MACE-MPA-0 (machine-learned potential) run on AlIn₇P₇As (Pm), +0.5% biaxial strain in the (001) plane finished: volume per atom = 26.3 Å³ per atom
HSE06 run on GeS, 2D sheet, on the lattice of GeSe finished: theoretical bandgap energy = 2.43 eV
PBEsol run on NbErO₂ (R-3m) finished: cell parameter a = 3.230 angstrom, c-axis length = 15.61 angstrom, mass density = 10.32 g/cm^3, nearest-neighbor distance averaged over all atoms = 2.260 angstrom
PBEsol run on Co₉FeMn₂ (P4/mmm) (remark: doubtful: it includes the strain energy of another functional's geometry) finished: formation energy from the elements = 0.10 eV per atom